Compound; Symmetry; Case; Theory; Remark; Net spin moment of the cell [μB]; Largest spin moment on one atom [μB]
ordered Ge2.5Si0.5N4; I-4, No. 82; neutral vacant nitrogen site (next to 3 Ge), calculated in a cell of 28 atoms; PBEsol; doubtful: the moment doesn't fit the electron count, so bands are partly filled on this k-mesh; 0.779; 0.105
Bi5 Sb1 Te9; Cm, No. 8; neutral bismuth on the tellurium site (site 3 of 6), calculated in a cell of 30 atoms; PBE; doubtful; 0.474; 0.040
defect chalcopyrite zinc indium selenide; -; hafnium substitutional on indium (site 1 of 2), doped with 10% hafnium and biaxially strained by -1% in the (001) plane; PBE; doubtful: the moment doesn't fit the electron count, so bands are partly filled on this k-mesh; 0.748; 0.134
Bi2 Li1 O7 Sc1; C2, No. 5; nitrogen substitutional on oxygen (site 3 of 4), 14.3% N-doped; PBE; -; 1; 0.674